Q: What does DFT-r2SCAN give for an H atom (of a hydroxyl; nearest O at 0.981 and 1.90 Å; its O has In at 2.14 Å (which has 6 O), Zn at 2.21 Å (6 O)) at interstitial H (charge +1; as a hydroxyl; nearest metals Zn at 2.5 Å, Zn at 2.5 Å, In at 2.6 Å, In at 2.8 Å and In at 3.1 Å) in non-crystalline InGaZnO4 (remark: such values missed their lab check, which had only other elements; a learned potential made the glass; includes a lasting rearrangement of the glass)?
A: The ²H quadrupole coupling constant C_Q is 0.246 MHz and the quadrupolar asymmetry is 0.09.

Q: What does BEEF-vdW on rev-vdW-DF2 geometries give for an ordered monolayer of the carboxylic acid C7H6O2 (R-COOH → RCOO* + ½ H2, R = phenyl) on adsorbate-free TiN(100) (4.48 molecules per nm², 2 per cell) (remark: this kind of calculation missed its lab check; such changes were mostly too negative)?
A: The work function difference (coated minus uncoated) is -0.07 eV.